{"formula": "HgNdOP", "sg": "R-3m, no. 166", "xc": "MACE-MPA-0 (machine-learned potential)", "G_VRH [GPa]": 24.92, "Young's modulus E in the Hill approximation [GPa]": 67.61, "C11 [GPa]": 124.5, "C12 [GPa]": 59.23, "C13 [GPa]": 57.89, "C33 [GPa]": 109.7}
{"formula": "CsCl-type AlIr", "xc": "AM05+SOC", "electronic density of states near the Fermi level (within about 0.2 eV) [states/eV per atom]": 0.278, "average Fermi velocity [10⁵ m/s]": 4.193}
{"formula": "indium monotelluride-II", "case": "[110] axis strained uniaxially by -1%", "xc": "r2SCAN+D3(BJ)", "electronic density of states near the Fermi level (within about 0.2 eV) [states/eV per atom]": 0.456, "average Fermi velocity [10⁵ m/s]": 9.925, "E_strained − E_unstrained [meV atom⁻¹]": 0.585, "uniaxial stress (+ tensile, − compressive) [GPa]": -0.512}
{"formula": "rock-salt YN", "sg": "Fm-3m", "case": "+1.6% biaxial strain in the (110) plane", "xc": "HSE", "lowest zone-center optical phonon frequency (negative if imaginary) [cm-1]": 161.0}
{"formula": "C10H8As3O6V", "sg": "C2", "xc": "r2SCAN+D3(BJ)", "remark": "doubtful", "directional harmonic mean hole mass ⟨1/mh*⟩⁻¹ [m_0]": 4.302}
{"formula": "AgAuPd8", "sg": "P2/m, no. 10", "xc": "PBEsol+DMFT", "max. long-lived d moment (PM state) [μB]": 0.151, "largest instantaneous d-shell moment m_inst [μB]": 0.729, "QP mass enhancement": 1.261}
{"formula": "bismuth(III) sulfide (Bi2S3)", "sg": "P31c, no. 159", "xc": "MN12-SX", "calculated Eg^dir [eV]": 1.844, "observed": "Bi2S3 (Pnma): smallest direct gap 1.7 eV (electrodeposited film)"}
{"formula": "orthorhombic perovskite CaO3V", "xc": "r²SCAN", "ΔEf [eV/atom]": -3.01}